First-principles data

Q: What does optB88-vdW//r2SCAN+rVV10 give for the reaction Si(OH)(OtBu)3 → C12H27O4Si* + H* (by O-H scission; Si(OH)(OtBu)3 = tris(tert-butoxy)(hydroxy)silane) on pristine Ru(0001) (1.01 nm² cell) (remark: not checked against measurements)?
A: The reaction energy from the separated reactants to the adsorbed products, with the surface annealed is -2.47 eV.

Q: What does r2SCAN+rVV10//rev-vdW-DF2 give for the decomposition of surface-bound HCHO to surface-bound CH₂ and oxygen adatom on Mo(111) (remark: not checked against measurements)?
A: The reaction energy for separately adsorbed reactants and products is -1.01 eV.